Computed values

Compound  Symmetry  Method  Remark  Enthalpy of mixing ΔH_mix from the P3m1 end members SnGe₂SeTe₂ and SnGe₂SeS₂ [meV atom⁻¹]
Ge₂SSeSnTe  #8  optB86b-vdW  doubtful: it includes the strain energy of another functional's geometry  25.47
Sn2Ge4Se2Te3S  Cm  DFT-r2SCAN  doubtful: the cell and its end members may not have kept one structure  14.63